Computed values

1. Si2CGe(110) surface [#122], 5.3 Å thick film: rev-vdW-DF2 electron work function 4.92 eV
2. Y2CO [R-3m], (10-10) surface, 4.0 Å film: PBEsol electron work function 3.19 eV
3. Ni [Fm-3m], (111) surface, 7.9 Å film: PBEsol electron work function 5.24 eV [experimental value: work function = 5.2 eV ((111) face)]
4. alpha-strontium disilicide(001) surface, 4.9 Å thick film: r2SCAN electron work function 3.31 eV
5. tantalum digermanide(0001) surface [#180], 4.5 Å thick film: r2SCAN electron work function 4.33 eV
6. MoReS4 [Cm], sheet, 1 layer: optB86b-vdW electron work function 4.68 eV
7. InSbTe3 [#160], 2D form, 3-layer-thick film: PBE+D3(BJ) (remark: doubtful) electron work function 5.14 eV
8. L10 NiFe(110) surface, 3.5 Å thick film: PBEsol electron work function 4.73 eV
9. Nb2SiC(110) surface [#123], 4.8 Å thick film: optB88-vdW electron work function 4.74 eV
10. nickel monosilicide, (100) thin film, ~10 Å thick, outermost Si replaced by Ge: LDA electron work function 4.73 eV
11. RuNiSi2(100) surface [#4], 13.7 Å thick film: r2SCAN electron work function 4.38 eV
12. metallic silver(110) surface, 11.7 Å thick film: RPBE+D3 electron work function 4.03 eV [experimental value: work function = 4.52 eV (single crystal, (110) face, photoelectric)]
13. PdPtSbI(11-20) surface [#156], 4.2 Å thick film: PBEsol electron work function 4.48 eV
14. TaW2(10-10) surface [#164], 11.8 Å thick film: revPBE electron work function 4.09 eV
15. CdI2-type iron dibromide, 2D form, 2-layer-thick film: PBE electron work function 4.93 eV
16. ordered Hf0.5Ti0.5N(010) surface [#12], 13.9 Å thick film: PBEsol electron work function 3.16 eV